| crystal | symmetry | functional | result |
|---|---|---|---|
| Nb₂Al₂CN₃ | Cmmm, no. 65 | GGA-PBEsol | density of states within about 0.2 eV of the Fermi level 0.246 states/eV per atom |
| ordered CsHf₀.₅Ti₀.₅Br₃ | P-3m1, no. 164 | WC | density of states within about 0.2 eV of the Fermi level 0.326 states/eV per atom; spin polarisation near the Fermi level -20.08 %; largest spin moment on one atom 1.225 μB |